Simulation summary

When P-site Se at the (111) ISF in aluminum monophosphide (space group No. 216) (charge q = +1, vs. the same site in the bulk on the polar fault's lower-energy side) is calculated with PBEsol on rescaled r²SCAN geometries (VASP) (remark: not checked against measurements; uncertain by about 0.005 eV from the potential step across the fault), the site energy (0.4 Å from the fault's middle towards the anion face, in hexagonal stacking) is 0.045 eV, the site energy (2.8 Å from the fault's middle towards the cation face, in hexagonal stacking) is 0.008 eV and the site energy (5.9 Å from the fault's middle towards the cation face, in cubic stacking) is -0.003 eV. When Al on Si's site at the stacking fault (4,1) on (0001) in SiC (space group P63mc) (4H polytype, Zhdanov numbers counted towards the Si face, charge -1, relative to its hexagonal site in the bulk on the polar fault's lower-energy side) is calculated with r²SCAN (VASP) (remark: not checked against measurements; uncertain by about 0.005 eV from the potential step across the fault), the site energy (0.3 Å from the fault's middle towards the cation face, in cubic stacking) is 0.014 eV, the site energy (2.2 Å from the fault's middle towards the anion face, in cubic stacking) is 0.082 eV, the site energy (2.8 Å from the fault's middle towards the cation face, in hexagonal stacking) is -0.065 eV, the site energy (4.7 Å from the fault's middle towards the anion face, in cubic stacking) is 0.086 eV and the site energy (9.8 Å from the fault's middle towards the anion face, in cubic stacking) is 0.077 eV. When Ag-site Sb at the (111) ISF in metallic silver (space group No. 225) (ΔE = E(site) − E(bulk site)) is calculated with r²SCAN (VASP) (remark: not checked against measurements), the site energy (1.2 Å from the fault's middle, in hexagonal stacking) is -0.054 eV, the site energy (3.6 Å from the fault's middle, in cubic stacking) is -0.022 eV, the site energy (5.9 Å from the fault's middle, in cubic stacking) is -0.006 eV and the site energy (10.7 Å from the fault's middle, in cubic stacking) is -0.001 eV. When In-site Ga at the (111) ISF in indium monophosphide (space group No. 216) (charge state 0, relative to its bulk site) is calculated with r²SCAN (VASP) (remark: not checked against measurements), the site energy (0.4 Å from the fault's middle towards the cation face, in hexagonal stacking) is 0.021 eV, the site energy (3.0 Å from the fault's middle towards the anion face, in hexagonal stacking) is 0.021 eV, the site energy (3.9 Å from the fault's middle towards the cation face, in cubic stacking) is 0.001 eV and the site energy (10.7 Å from the fault's middle towards the cation face, in cubic stacking) is 0.000 eV. We ran PBEsol on rescaled r²SCAN geometries (VASP) on Ga-site C at the (111) ISF in gallium monophosphide (space group No. 216) (charge q = +1, vs. the same site in the bulk on the polar fault's lower-energy side) (remark: not checked against measurements; uncertain by about 0.005 eV from the potential step across the fault) and found that its site energy (0.4 Å from the fault's middle towards the cation face, in hexagonal stacking) is 0.011 eV, its site energy (2.8 Å from the fault's middle towards the anion face, in hexagonal stacking) is 0.066 eV and its site energy (3.6 Å from the fault's middle towards the cation face, in cubic stacking) is -0.028 eV. We ran r²SCAN (VASP) on Te substituting for Si at the I3-type (T2) stacking fault on the (0001) plane of elemental silicon (space group No. 194) (charge state 0, relative to its bulk site) (remark: not checked against measurements) and found that its site energy (1.2 Å from the fault's middle, in hexagonal stacking) is 0.062 eV, its site energy (2.0 Å from the fault's middle, in cubic stacking) is -0.031 eV, its site energy (4.3 Å from the fault's middle, in cubic stacking) is -0.002 eV, its site energy (5.1 Å from the fault's middle, in hexagonal stacking) is 0.135 eV and its site energy (13.8 Å from the fault's middle, in hexagonal stacking) is 0.004 eV. We ran HSE06 on r²SCAN geometries (VASP) on H interstitial at the (111) CTB in gallium monoarsenide (space group No. 216) (rotation twin, charge state +1, relative to its most stable bulk site on the lower-energy side of the polar boundary) (remark: not checked against measurements; uncertain by about 0.005 eV from the potential step across the fault) and found that its site energy (0.1 Å from the fault's middle towards the cation face, beside 1 As) is -0.052 eV. When Se substituting for As at the (111) coherent twin boundary in boron monoarsenide (space group No. 216) (rotation twin, charge state +1, relative to the same bulk site on the lower-energy side of the polar boundary) is calculated with r²SCAN (VASP) (remark: not checked against measurements; uncertain by about 0.005 eV from the potential step across the fault), the site energy (1.1 Å from the fault's middle towards the cation face, in hexagonal stacking) is 0.014 eV, the site energy (1.7 Å from the fault's middle towards the anion face, in cubic stacking) is 0.002 eV, the site energy (3.8 Å from the fault's middle towards the cation face, in cubic stacking) is 0.034 eV, the site energy (4.5 Å from the fault's middle towards the anion face, in cubic stacking) is -0.003 eV and the site energy (6.6 Å from the fault's middle towards the cation face, in cubic stacking) is 0.029 eV.